Simulation summary

We ran MACE-MPA-0 (machine-learned potential) on a neutral Al-on-In antisite (site 1 of 2) in In2GaAlAs4 in R3m (32-atom cell, from the pure elements) and found that its formation energy is -0.53 eV.